Computed values

| Compound | System | Functional | Remark | Result |
|---|---|---|---|---|
| Al(acac) on platinum (111) | acac: acetylacetonate | RPBE//rev-vdW-DF2 | the same calculation in rev-vdW-DF2 missed its lab check | reaction energy to form it from solid aluminum and gaseous CH4, H2O and H2 2.99 eV |
| CH2CH2I adsorbed on a (0001) ruthenium surface already carrying 2.5 acetylacetonate groups per square nanometer | 1.59 nm² cell, acac: acetylacetonate | optB88-vdW//rev-vdW-DF2 | the same calculation in rev-vdW-DF2 missed its lab check on clean surfaces; an adsorbed state may be short-lived | formation energy relative to CH4(g), HI(g) and H2(g) 1.17 eV |
| Cp adsorbed on Rh(100) | - | r²SCAN+rVV10//rev-vdW-DF2 | the same calculation in rev-vdW-DF2 missed its lab check | ΔEf [CH4(g)/H2(g) reference] 3.55 eV |
| NH2 on CO-precovered Ir(111) (7.8 CO/nm²) | 1.03 nm² cell | RPBE//rev-vdW-DF2 | the same calculation in rev-vdW-DF2 missed its lab check on clean surfaces; the layer rearranges into a higher form than its reference, and a lower one may exist | ΔEf [NH3(g)/H2(g) reference] 0.65 eV; change in adsorption energy relative to the clean surface (positive = weaker binding) 0.57 eV |
| Al(N(CH3)2)2 adsorbed on the Al-terminated Ni2Al3(10-11) surface | - | optB88-vdW//rev-vdW-DF2 | the same calculation in rev-vdW-DF2 missed its lab check | reaction energy to form it from solid aluminum and gaseous CH4, NH3 and H2 0.96 eV |